Formula & Symmetry & Case & Theory & Remark & Result \\
\hline
FrK$_2$As & Fm-3m & - & PBEsol & doubtful & harmonic mean of the directional hole effective masses 0.242 m_e \\
TiVCoAl & - & (110) film, thickness ~8 Å, Zn replacing the outermost Al atoms & r2SCAN & doubtful & N(E) within ~0.2 eV of E$_F$ 0.559 states/eV per atom; spin polarization near the Fermi level 54.75 %; maximum local spin moment 1.870 μ_B \\